Simulation summary

optB88-vdW run on Mo2TiWS8 (space group #156), neutral point defect Va_S (site 2 of 8), supercell of 36 atoms finished: density of states within about 0.4 eV of the Fermi level = 0.200 states/eV per atom
HSE run on Sc2Co3Ga (space group P63/mmc), (10-10) surface, 4.3 Å film finished: magnetic moment = 0.7 μB/atom
r2SCAN+D3(BJ) run on Sc4GaC2Bi (space group #187), (11-20) face, 5.0 Å thin film finished: density of states within about 0.2 eV of the Fermi level = 0.292 states/eV per atom
MS0 run on Pt2HfS2Se4 (space group #156), neutral point defect Va_Se (site 3 of 4), pure-element reservoirs, 36-atom supercell (remark: doubtful: it includes the strain energy of another functional's geometry) finished: formation energy = 2.0 eV
r²SCAN run on NbTi (space group #139), (110) face, 11.4 Å thin film finished: surface energy = 2.0 J/m2
GGA-PBEsol run on Bi3Cs3S3Te2Se (space group #8) finished: formation energy = -0.7 eV/atom
DFT-LDA run on TiNbSe (space group P4/nmm) finished: volume = 17 Å³/atom
HSE run on ordered Rb1.5Na0.5WO4 (space group #164), point defect As_O (2-fold site), substituted fraction x = 1/16 finished: net spin moment of the cell = 1 μB, largest spin moment on one atom = 0.366 μB
sX-LDA run on CrSi2 (space group Fddd) finished: calculated widest gap near the Fermi level = 0.338 eV, calculated gap between filled and empty levels = 0.338 eV [experiment: CrSi2 (C40, P6222): band gap = 0.35 eV (thermal gap, resistivity and Hall effect)]
r2SCAN+D4 run on FrRb4H5 (space group Immm), F substituting for H (site 1 of 3), 1 in 15 finished: substitution energy = -5.2 eV
WC run on Sn7Au2Ni4 (space group #12), (100) face, 19.7 Å thin film finished: work function = 4.4 eV
GGA-PBEsol run on W2PtAl3 (space group R-3m) finished: density of states within about 0.4 eV of the Fermi level = 0.405 states/eV per atom, shear modulus (Hill average) = 126.8 GPa, Young's modulus (Hill average) = 316.2 GPa, elastic constant C11 = 355.6 GPa, elastic constant C12 = 113.1 GPa, elastic constant C13 = 119.4 GPa
HSE run on BaCaPtAl (space group R3m), Sr substituting for Ba, 1 in 7 finished: density of states within about 0.4 eV of the Fermi level = 0.733 states/eV per atom
HSE run on B-vanadia, point defect Pb_V, substituted fraction x = 1/8 finished: calculated widest gap near the Fermi level = 2.763 eV, calculated gap between filled and empty levels = 0.000 eV [experiment: undoped V2O5 (Pmmn): band gap = 2.23 eV]
r2SCAN+D3(BJ) run on ordered PtSe0.25S1.25Te0.5 (space group #1) finished: density = 8.773 g/cm³, mean distance to the nearest neighbour = 2.450 Å, lattice constant a = 6.283 Å, lattice constant b = 6.296 Å, lattice constant c = 7.394 Å, mean distance from Se to its 3 nearest neighbours = 2.490 Å
r²SCAN run on Ru2NbZr (space group #123), point defect Hf_Zr, substituted fraction x = 1/8 finished: substitution energy = -0.3 eV
PBEsol+DMFT run on MnTe2 (space group P-3m1), sheet, 3 layers finished: calculated band gap = 0.0 eV
PBEsol+SOC run on RuO2 (space group P42/mnm) finished: density of states within about 0.4 eV of the Fermi level = 0.678 states/eV per atom
r²SCAN run on Pt3Fe2V (space group #123) finished: volume = 14 Å³/atom
SCAN run on Pt3W2ReHf6 (space group #65) finished: calculated band gap = 0.0 eV
DFT-LDA run on BaAgSi (space group Immm), neutral Si-on-Ag antisite, 24-atom cell finished: density of states within about 0.4 eV of the Fermi level = 0.595 states/eV per atom
HSE run on chalcopyrite AgGaSe2 (space group I-42d), Zn substituting for Ga, 1 in 10 (remark: doubtful: it includes the strain energy of another functional's geometry) finished: substitution energy = 1.1 eV
r²SCAN run on LiNaTe (space group #129), (100) face, 11.2 Å thin film finished: ionization potential = 4.8 eV
r2SCAN+D4 run on Zn3Se2Te (space group #9) finished: formation energy = -0.7 eV/atom
GGA-PBEsol run on Ni8Nb (space group #139) finished: formation energy = -0.1 eV/atom
HSEsol run on In2Ga3PAs4 (space group Imm2), (010) surface, 10.2 Å film finished: electron affinity = 4.2 eV
TASK run on ordered ZrSe1.5Te0.5 (space group #8), sheet, layer count 1 finished: electron affinity = 4.7 eV
GGA-PBEsol run on ordered Na0.125Li0.875 (space group #229) finished: bulk modulus = 13 GPa
GGA-PBEsol run on Al3Rh2Fe (space group #123), (110) face, 8.3 Å thin film finished: magnetic moment = 0.3 μB/atom
GGA-PBEsol run on PtIr2Fe (space group #119) finished: density of states within about 0.2 eV of the Fermi level = 1.048 states/eV per atom, mean Fermi velocity = 3.163 10⁵ m/s, spin polarisation near the Fermi level = -13.35 %, shear modulus (Hill average) = 151.8 GPa, Young's modulus (Hill average) = 388.3 GPa, elastic constant C11 = 429.1 GPa
PET-MAD-S 1.6 (machine-learned potential) run on ZnCs2Si (space group #63) finished: lowest optical phonon at the zone centre (negative if imaginary) = 39.17 cm⁻¹
r²SCAN run on VNb3Te8, point defect Sb_Te (next to 2 Nb and 1 V) in a sheet, 4.17% Sb doping (remark: not the ground state; doubtful: the cells may differ in a second way, such as a distortion that only some of them made, so their differences needn't come from the stated change) finished: density of states within about 0.4 eV of the Fermi level = 0.426 states/eV per atom, spin polarisation near the Fermi level = 16.11 %, net spin moment of the cell = 6.925 μB, largest spin moment on one atom = 2.178 μB